First-principles data

1. VAgTeO$_6$ (#163): r²SCAN+U volume 13 Å^3/atom
2. Al2Ge2O7 (C2/c): r2SCAN lattice thermal conductivity along the most conductive direction at 300 K (r2SCAN) 12.50 W m-1 K-1
3. CuTbAs$_2$ (#129), gap: HSE06: Meep, on PBEsol best focus (BF) difference between two pitches on the photomask 6.5 nm, image contrast of the mask's dense lines 94.1 %
4. huttonite (ThSiO$_4$): HSE06 computed smallest direct gap 7.08 eV, computed band gap including spin-orbit coupling 6.99 eV
5. KSbO3 (R-3): r²SCANh, of the electrons alone, at long wavelengths birefringence 0.150, n 1.709
6. zinc-blende BePo (#216): G0W0 from r²SCAN onset of fast impact ionization (II) by conduction electrons in one-shot GW 6.12 eV, computed G₀W₀ QP energy gap taken as input to the ionization rates 2.69 eV, onset of fast hole impact ionization (II) in one-shot GW 12.9 eV, G0W0 quasiparticle lifetime of electrons 15 eV above the conduction band minimum 0.56 fs
7. YbCa$_2$O$_3$ (#164), temperature: 300: HSE06 κ$_L$ along the highest-κ$_L$ direction (BTE, HSE06, 300 K) 9.24 W m-1 K-1, average isotopically pure lattice thermal conductivity at 300 K (BTE, HSE06) 7.97 W m-1 K-1, Γ$_{4ph}$/Γ$_{total}$ of heat-carrying modes (300 K, BTE, HSE06) 8.8 %, Λ$_{50}$ at 300 K (phonon BTE, HSE06) 13.5 nm, lattice thermal conductivity along the a axis at 300 K from the Boltzmann transport equation with HSE06 9.24 W m-1 K-1, BTE-calculated LTC along the b axis at 300 K using HSE06 9.24 W m-1 K-1
8. GaHf$_4$N$_2$ (#194): r2SCAN volume 15 Å^3/atom
9. MoGaO$_2$ (#13): r2SCAN ratio of the second-largest to the largest principal plasma energy 0.63, solar-weighted absorptance of a planar surface 46 %, light transmittance τ$_v$ of a layer of thickness 200 nm under daylight illumination 0.00 %, −ε′/ε″ (555 nm) 0.43, R(555 nm) 56 %, difference in %R between polarizations (λ = 555 nm) 48 points
10. Y$_6$As$_5$ (#12): r²SCAN, with independent particles k$_{film}$(193 nm) 1.98, film refractive index at 193 nm 1.73
11. ScCuBaTe$_3$ (#63): r²SCAN+rVV10 lattice thermal conductivity along the a axis at 300 K from the Boltzmann transport equation with r2SCAN 2.91 W m-1 K-1, lattice thermal conductivity along the b axis at 300 K (BTE, r2SCAN) 1.21 W m-1 K-1, κ$_L$,c(300 K) from DFT (r2SCAN) + phonon BTE 1.68 W m-1 K-1, thermal-conductivity-weighted median phonon mean free path at 300 K from r2SCAN BTE calculations 17.5 nm, mean κ$_{lat}$ at 300 K with no phonon–isotope scattering (r2SCAN phonon BTE) 1.95 W m-1 K-1, fractional four-phonon contribution to the inverse lifetime of heat-carrying phonons at 300 K from Boltzmann transport theory at the r2SCAN level 11.1 %
12. YbC$_6$ (#194): r2SCAN net spin moment 0.0 μB/atom
13. InIr$_2$B$_2$ (#139): r2SCAN ΔE$_f$ -0.2 eV per atom
14. Ti$_3$Ca$_2$O$_8$ (#12), gap: HSE06, wavelength: 589, thickness: 500: r²SCAN with independent particles and HSE06's gap polarization anisotropy of the absorption onset 0.05 eV, absorption coefficient at 589 nm 0.00 per μm, maximum theoretical power conversion efficiency (PCE) of a solar absorber layer 500 nm thick 0.0 %, high-frequency dielectric constant ε$_∞$ in the independent-particle approximation 4.26, ν$_d$ 26.3
15. MoScGe (#189): r2SCAN modulus of elasticity in shear 72 GPa, elastic modulus (E) 184 GPa
16. ZnZr$_3$N (#63): r2SCAN intrinsic (phonon-limited) resistivity along the easy transport direction at 300 K 29.33 μΩ cm